Simulation summary

Hf4FeGa (#124)
functional: PBEsol
ΔEf: -0.31 eV/atom